{"compound": "BaClH5O3", "space_group": "P4/nmm", "system": "strontium on the barium site (SrBa), 1-in-4 replacement", "method": "HSE06+D3(BJ)", "calculated largest eigenvalue gap in the neighborhood of the Fermi level [eV]": 6.808, "calculated E_gap (HOMO-LUMO) [eV]": 6.808}
{"compound": "HfCr2", "space_group": "Fd-3m", "system": "neutral Hf vacancy, 24-atom cell, Hf-rich", "method": "mBEEF", "E_form [eV]": 5.31}
{"compound": "InSe4Y5", "space_group": "I4/m", "method": "GGA-PBEsol", "minimum optical phonon frequency ω_min at the Γ point (imaginary modes negative) [cm-1]": 68.50}
{"compound": "Pt8PdAl2", "space_group": "C2/m", "system": "(001) surface, 11.9 Å film", "method": "HSE", "DOS near EF (about ±0.2 eV) [states/eV per atom]": 0.562}
{"compound": "Sc4Mn4Pb3Si", "space_group": "I4mm", "method": "MACE-MPA-0 (machine-learned potential)", "volume [Å³/atom]": 19.8}
{"compound": "L12 titanium trialuminide", "space_group": "Pm-3m", "system": "tungsten on the titanium site (WTi), 12.5% W-doped", "method": "PBEsol+DMFT", "largest long-lived d-shell local moment in the paramagnetic state [μ_B]": 0.175, "largest instantaneous d-shell moment m_inst [μ_B]": 1.657}
{"compound": "CoRu3", "space_group": "P63/mmc", "system": "(10-10) face, 9.1 Å thick film", "method": "r²SCAN", "remark": "doubtful: it includes the strain energy of another functional's geometry", "E_surf [J/m^2]": 2.74}
{"compound": "Al2Fe3Si3", "space_group": "P-1", "system": "gallium on the aluminum site (GaAl) (15-fold site), 1-in-8 replacement", "method": "r²SCAN", "cell length a [Å]": 4.564, "b lattice parameter [Å]": 6.277, "c lattice constant [Å]": 7.396, "⟨dNN⟩ (dopant site, 15-fold coordination) [Å]": 2.778, "ΔV_atom/V_atom [%]": 0.199}
{"compound": "Ag2Pd6Pt", "space_group": "C2/m", "method": "PET-MAD-S 1.6 (machine-learned potential)", "volume [Å³/atom]": 15.5}
{"compound": "AuInTe2", "system": "sheet", "method": "GGA-PBEsol", "IP [eV]": 5.54}
{"compound": "Mg2Pd3Sn3", "space_group": "P63/mcm", "system": "Li substituting for Mg, 1 in 8", "method": "HSE", "substitution energy [eV]": -0.24}
{"compound": "Ba4Mg2AsO5", "space_group": "C2", "system": "close pair", "method": "r2SCAN+D4", "remark": "doubtful", "net spin magnetic moment per cell [μ_B]": 0.500, "highest spin moment of any atom [μ_B]": 0.120}
{"compound": "Gd3InO6", "space_group": "R-3", "method": "r²SCAN", "highest spin moment of any atom [μ_B]": 6.912}
{"compound": "Mo2Se8TaW", "space_group": "Imm2", "system": "gallium on the molybdenum site (GaMo), 1-in-4 replacement", "method": "rMS-RPBEl", "remark": "doubtful: the cells may differ in a second way, such as a distortion that only some of them made, so their differences needn't come from the stated change", "DOS near EF (about ±0.4 eV) [states/eV per atom]": 0.457}
{"compound": "Mg5Zn4Al4", "space_group": "P-1", "system": "neutral Mg vacancy (4-fold site), 26-atom cell", "method": "GGA-PBEsol", "DOS near EF (about ±0.4 eV) [states/eV per atom]": 0.384}
{"compound": "Cu2LaMg", "space_group": "P63/mmc", "system": "(10-10) face, 4.0 Å thick film", "method": "r²SCAN", "E_vac − EF [eV]": 2.86}
{"compound": "Mn8CN", "space_group": "Fm-3m", "method": "MACE-MPA-0 (machine-learned potential)", "bulk modulus B [GPa]": 145}
{"compound": "ordered YSc2.5In0.5N4", "space_group": "P4/mmm", "system": "neutral missing nitrogen atom (VN) (next to 1 In, 4 Sc and 1 Y), 32-atom simulation cell", "method": "GGA-PBEsol", "calculated E_gap (HOMO-LUMO) [eV]": 0.000}
{"compound": "CdMg2O6Te", "space_group": "R3", "system": "neutral missing cadmium atom (VCd), 40-atom simulation cell", "method": "PBEsol+D3(BJ)", "net spin magnetic moment per cell [μ_B]": 1.999, "highest spin moment of any atom [μ_B]": 0.302}
{"compound": "BaCF2O3Zn", "space_group": "P63/m", "method": "HISS", "calculated largest eigenvalue gap in the neighborhood of the Fermi level [eV]": 8.241, "calculated E_gap (HOMO-LUMO) [eV]": 8.241}
{"compound": "Ba2O5Sc2", "space_group": "Ima2", "system": "neutral missing scandium atom (VSc) (4-fold site), 36-atom supercell, elemental reference states", "method": "GGA-PBEsol", "E_form [eV]": 11.41}
{"compound": "HfTa5W6", "space_group": "C2/m", "system": "neutral interstitial nitrogen (N(i)), 24-atom simulation cell", "method": "MS-PBEl", "DOS near EF (about ±0.4 eV) [states/eV per atom]": 0.690}
{"compound": "IrNb4Ti4", "space_group": "I4/mmm", "system": "(100) face, 9.6 Å thick film", "method": "HSE", "calculated band gap [eV]": 0.00}
{"compound": "GaLa5Se4", "space_group": "I4/m", "method": "r2SCAN+SOC", "DOS near EF (about ±0.4 eV) [states/eV per atom]": 0.452}